G0W0@r²SCAN (with r²SCAN's spin-orbit coupling added) run on ZnAlSbTe (Pmn21) finished: minimum vertical band gap from one-shot GW with spin-orbit coupling = 2.25 eV, theoretical difference between the direct and fundamental band gaps (G0W0+SOC) = 0.03 eV
r2SCAN meta-GGA run on K₆Cu₂O₅ (C2/m, #12) finished: heat of formation = -1.2 eV per atom
r2SCAN meta-GGA run on CaInAlP₂ (P6₃mc, #186) finished: mass density = 3.52 g/cm³, energy relative to competing phases = 51 meV per atom, cohesive energy = 3.80 eV per atom
DFT (PBE) run on Th₂OsTe₂ (P-3m1, #164) finished: mass density = 8.78 g/cm³, cohesive energy = 5.83 eV per atom
DFT (PBE) run on Sc₃Ni₂Si₂ (C2/m, #12) finished: volume per atom = 17 Å³/atom
HSE06 hybrid DFT run on SrLaTcN₄ (Pnma, #62) finished: theoretical band gap = 2.7 eV
HSE06 hybrid DFT run on Rb₄LiAlO₄ (I222, #23) finished: theoretical smallest valence-to-conduction band separation at the same k-point = 4.63 eV
GW (G0W0@r²SCAN) run on Cs₂OsO₄Cl₂ (R3m, #160), start: r²SCAN finished: theoretical band gap = 4.6 eV
r2SCAN meta-GGA run on La₂CuNiO₅ (C2/m, #12) finished: volume per atom = 13 Å³/atom
PBEsol, harmonic run on CaLu2O2F4 (P-3m1) finished: PBEsol frequency of the lowest zone-center optical mode (imaginary given as negative) = 95 cm^-1, highest zone-centre vibrational frequency in PBEsol neglecting LO–TO splitting = 535 cm^-1, PBEsol frequency of the softest cell-doubling mode (negative values denote imaginary modes) = 41 cm^-1, largest imaginary phonon frequency from PBEsol (shown as negative, 0 if none) = 0 cm^-1, maximum lattice vibrational frequency at the PBEsol level = 573 cm^-1, PBEsol mean phonon frequency ⟨ω⟩ = 276 cm^-1
r2SCAN meta-GGA run on ThMn₄Sn₂ (P4₂/mnm, #136) finished: heat of formation = -0.2 eV per atom
r2SCAN meta-GGA run on Re₃B (C2/m, #12), spin-restricted finished: heat of formation = -0.2 eV per atom
HSE06 hybrid DFT run on RbBeF3 (Pm-3m) finished: theoretical band gap = 9.6 eV
HSE06 hybrid DFT run on BiSnI2 (R-3m) finished: theoretical band gap = 0.0 eV
r2SCAN meta-GGA run on NbGa₃ (I4/mmm, #139) finished: mass density = 8.00 g/cm³, cohesive energy = 4.08 eV per atom, DOS(E_F) = 0.147 per eV per atom
r²SCAN+D4 run on GaTeCl (P3m1, #156) finished: exfoliation energy = 15.2 meV/Å²